Calculated properties

a free-standing (100) film of 5 cation layers cut from non-polar orthorhombic (Pbcn) ZrO2 (indexed on a 5.0 × 5.6 × 5.2 Å cell, bare) was studied in r2SCAN+rVV10 (remark: not checked against measurements; the Pbcn crystal isn't quite a minimum; it may have no barrier to the lower form; only metastable; the k-mesh can miss a band edge), where its ionisation energy (mean of both faces) equals 7.33 eV, its EA (average of both surfaces) equals 3.31 eV and its computed E_g (counting any surface states) equals 4.02 eV. a freestanding (001)-oriented HfO2 thin film 8 cation layers thick, cut from the ferroelectric orthorhombic Pca2_1 phase (polar axis along c, 1×2 supercell, 1 O²⁻ transferred from the negative to the positive surface per 52 Å²) was studied in r2SCAN+rVV10 (remark: the same calculation in HSE06 missed its lab check; the k-mesh can miss a band edge), where its IP (bulk VBM, P⁺ surface) equals 7.67 eV and its bulk-based ionization potential (IP) of the negative polar face equals 7.67 eV.